Calculated properties

Ni3FeTi8 [P4/mmm] was studied in r2SCAN, where its states at the Fermi level per eV per atom of its element (Ti 3d) equals 0.71, its states at the Fermi level per eV per atom of its element (Fe 3d) equals 0.52 and its states at the Fermi level per eV per atom of its element (Ni 3d) equals 0.46.

Within r²SCAN+rVV10, Tl12PoS5 [C2/m] is found to have a states at the Fermi level per eV per atom of its element (Tl 6s) of 0.011, a states at the Fermi level per eV per atom of its element (Tl 6p) of 0.035, a states at the Fermi level per eV per atom of its element (Po 6p) of 0.029 and a states at the Fermi level per eV per atom of its element (S 3p) of 0.029.

Within r²SCAN+rVV10, La6Ga2NF [Fm-3m] is found to have a states at the Fermi level per eV per atom of its element (La 5d) of 0.72, a states at the Fermi level per eV per atom of its element (La 4f) of 0.13, a states at the Fermi level per eV per atom of its element (Ga 4s) of 0.014, a states at the Fermi level per eV per atom of its element (Ga 4p) of 0.18, a states at the Fermi level per eV per atom of its element (N 2p) of 0.047 and a states at the Fermi level per eV per atom of its element (F 2p) of 0.019.

Within r2SCAN, Zr2Tc [Cmcm] is found to have a states at the Fermi level per eV per atom of its element (Zr 4d) of 0.64 and a states at the Fermi level per eV per atom of its element (Tc 4d) of 0.39.

Within r2SCAN, AlInTi4C2 [P-6m2] is found to have a states at the Fermi level per eV per atom of its element (Ti 3d) of 0.49, a states at the Fermi level per eV per atom of its element (In 5s) of 0.031, a states at the Fermi level per eV per atom of its element (In 5p) of 0.11, a states at the Fermi level per eV per atom of its element (Al 3p) of 0.11 and a states at the Fermi level per eV per atom of its element (C 2p) of 0.022.

Within r2SCAN, Fe2La3Si2N3 [I4/mmm] is found to have a states at the Fermi level per eV per atom of its element (La 5d) of 0.24, a states at the Fermi level per eV per atom of its element (La 4f) of 0.037, a states at the Fermi level per eV per atom of its element (Fe 3d) of 0.46, a states at the Fermi level per eV per atom of its element (Si 3p) of 0.20 and a states at the Fermi level per eV per atom of its element (N 2p) of 0.052.

Al4Ni2ScLa [Amm2] was studied in r2SCAN, where its states at the Fermi level per eV per atom of its element (La 5d) equals 1.06, its states at the Fermi level per eV per atom of its element (La 4f) equals 0.066, its states at the Fermi level per eV per atom of its element (Sc 3d) equals 0.96, its states at the Fermi level per eV per atom of its element (Ni 3d) equals 0.29 and its states at the Fermi level per eV per atom of its element (Al 3p) equals 0.42.

Fe4AlGe [C2/m] was studied in r2SCAN, where its states at the Fermi level per eV per atom of its element (Fe 3d) equals 0.46, its states at the Fermi level per eV per atom of its element (Al 3p) equals 0.19, its states at the Fermi level per eV per atom of its element (Ge 4s) equals 0.029 and its states at the Fermi level per eV per atom of its element (Ge 4p) equals 0.20.

La2NiIr [P21/m] was studied in r2SCAN, where its states at the Fermi level per eV per atom of its element (La 5d) equals 0.58, its states at the Fermi level per eV per atom of its element (La 4f) equals 0.061, its states at the Fermi level per eV per atom of its element (Ni 3d) equals 0.26 and its states at the Fermi level per eV per atom of its element (Ir 5d) equals 0.19.

La5Si2Te2 [Cmce] was studied in r²SCAN+rVV10, where its states at the Fermi level per eV per atom of its element (La 5d) equals 0.72, its states at the Fermi level per eV per atom of its element (La 4f) equals 0.066, its states at the Fermi level per eV per atom of its element (Si 3p) equals 0.13, its states at the Fermi level per eV per atom of its element (Te 5s) equals 0.008 and its states at the Fermi level per eV per atom of its element (Te 5p) equals 0.056.

IrRhTaMg [F-43m] was studied in r2SCAN, where its states at the Fermi level per eV per atom of its element (Ta 5d) equals 0.74, its states at the Fermi level per eV per atom of its element (Rh 4d) equals 1.08 and its states at the Fermi level per eV per atom of its element (Ir 5d) equals 0.60.

Cu2AsSeS2 [Cmc21] was studied in r2SCAN, where its states at the Fermi level per eV per atom of its element (Cu 3d) equals 0.58, its states at the Fermi level per eV per atom of its element (As 4s) equals 0.11, its states at the Fermi level per eV per atom of its element (As 4p) equals 0.11, its states at the Fermi level per eV per atom of its element (Se 4p) equals 0.67 and its states at the Fermi level per eV per atom of its element (S 3p) equals 0.58.